GGA-PBEsol predicts that ordered Ba₀.₅Sr₀.₅Cl₂ [R3̄m] has a θD from the mean sound velocity of 214.1 K.
r²SCAN predicts that PdIrSi₂ [P2₁/m] has a θD from the mean sound velocity of 408.1 K.